DFT results

Task: estimate the r2SCAN+rVV10 result for Pb2MgZnTe4 (P3m1).
Answer: formation energy per atom -0.6 eV atom⁻¹

Q: What does r2SCAN+rVV10 give for BaHgBO3 (C2/m)?
A: The formation energy per atom is -2.3 eV atom⁻¹.

Task: estimate the r2SCAN+rVV10 result for MgP2O6 (C2/c).
Answer: formation energy per atom -2.6 eV atom⁻¹

Q: What does r2SCAN+rVV10 give for GaSe (C2/m)?
A: The formation energy per atom is -0.6 eV atom⁻¹.
In the lab, GaSe (phase not stated) shows a formation enthalpy of -145 kJ/mol (single crystal, 298.15 K, combustion and synthesis calorimetry).

Task: estimate the DFT (r2SCAN) result for Hf3CN2 (P-3m1).
Answer: formation energy per atom -1.7 eV atom⁻¹

Q: What does DFT (PBEsol) give for SrLa3Si4 (Amm2)?
A: The formation energy per atom is -0.7 eV atom⁻¹.

Q: What does DFT (r2SCAN) give for K3Au2(CN)2 (C2/m)?
A: The formation energy per atom is -0.3 eV atom⁻¹.

Q: What does DFT (r2SCAN) give for BaCN2 (Pnnm)?
A: The formation energy per atom is -0.9 eV atom⁻¹.
Experimentally, BaCN2 (phase not stated) has a formation enthalpy of -63.6 kcal/mol (298 K).